DFT results

Task: estimate the r²SCAN result for a Ga atom (bonded to 4 O; 3.97 Å from the defect) at an O vacancy (charge 0; the missing O was bonded to 4 Zn; nearest metals Zn at 1.5 Å, Zn at 1.8 Å, Zn at 1.9 Å, Zn at 2.5 Å and Zn at 3.3 Å) in amorphous gallium-zinc oxide (1:5 Ga:Zn) (remark: not checked against measurements; a learned potential made the glass; with the core hole its sign may differ).
Answer: initial-state gallium 1s core-electron binding energy minus its mean value in the film without defects -0.10 eV and defect-induced initial-state shift in the Ga 1s binding energy of the same atom 0.06 eV